Calculations on an O atom (neighbours Ga at 1.83 Å (which has 3 O), Ga at 1.86 Å (4 O), Zn at 2.18 Å (4 O); 2.8 Å from the defect) at an O vacancy (charge +1; the missing O was bonded to 1 Ga and 2 Zn; nearest metals Zn at 1.7 Å, Ga at 1.9 Å, Zn at 2.1 Å, Ga at 3.1 Å and Ga at 3.4 Å) in amorphous oxide of Ga and Zn in the atomic ratio 1:1 with LAK on r²SCAN geometries (remark: not checked against measurements; a learned potential made the glass; this form is never the stable one in HSE06) yield a ¹⁷O isotropic hyperfine coupling constant of -39.5 MHz, a smallest-magnitude principal value of the ¹⁷O hyperfine tensor of -24.5 MHz, a principal value of A(¹⁷O) with the second-largest magnitude of -24.9 MHz and a ¹⁷O hyperfine tensor eigenvalue of greatest magnitude of -69.2 MHz. With r2SCAN, we obtain for an O atom (neighbours Ga at 1.78 Å (which has 4 O), Ga at 1.82 Å (4 O); 2.51 Å from the defect) at an O vacancy holding two H (charge +1; as unbonded H and H on metal; the missing O was bonded to 3 Ga; nearest metals Ga at 1.7 Å, Ga at 2.1 Å, Ga at 2.5 Å, Ga at 3.0 Å and Ga at 3.4 Å) in amorphous oxide of Ga and Zn in the atomic ratio 5:1 (remark: a learned potential made the glass; this form is never the stable one in HSE06) a ¹⁷O isotropic hyperfine coupling constant of -10.5 MHz, a smallest-magnitude principal value of the ¹⁷O hyperfine tensor of 2.7 MHz, a principal value of A(¹⁷O) with the second-largest magnitude of 3.3 MHz and a ¹⁷O hyperfine tensor eigenvalue of greatest magnitude of -37.6 MHz. With HSE06 on r²SCAN geometries, we obtain for an O atom (neighbours Zn at 1.98 Å (which has 3 O), Zn at 2.01 Å (4 O), In at 2.11 Å (4 O), Zn at 2.14 Å (5 O); 2.71 Å from the defect) at an O vacancy (charge +1; the missing O was bonded to 1 In and 4 Zn; nearest metals Zn at 2.0 Å, Zn at 2.0 Å, Zn at 2.0 Å, In at 2.5 Å and Zn at 2.7 Å) in amorphous oxide of In and Zn in the atomic ratio 1:5 (remark: not checked against measurements; a learned potential made the glass; it may ionize in a larger cell; this form is never the stable one in HSE06) a ¹⁷O isotropic hyperfine coupling constant of -22.8 MHz, a smallest-magnitude principal value of the ¹⁷O hyperfine tensor of -15.4 MHz, a principal value of A(¹⁷O) with the second-largest magnitude of -15.5 MHz and a ¹⁷O hyperfine tensor eigenvalue of greatest magnitude of -37.6 MHz. Calculations on an O atom (neighbours In at 2.02 Å (which has 4 O), In at 2.10 Å (6 O), In at 2.12 Å (4 O); 3.11 Å from the defect) at an O vacancy (charge +1; the missing O was bonded to 3 In and 1 Ga; nearest metals In at 2.1 Å, In at 2.1 Å, Ga at 2.4 Å, In at 2.6 Å and In at 3.6 Å) in amorphous oxide of In and Ga in the atomic ratio 3:1 with HSE06 on r²SCAN geometries (remark: not checked against measurements; a learned potential made the glass; it may ionize in a larger cell; this form is never the stable one in HSE06) yield a ¹⁷O isotropic hyperfine coupling constant of -45.8 MHz, a smallest-magnitude principal value of the ¹⁷O hyperfine tensor of -38.9 MHz, a principal value of A(¹⁷O) with the second-largest magnitude of -39.0 MHz and a ¹⁷O hyperfine tensor eigenvalue of greatest magnitude of -59.5 MHz.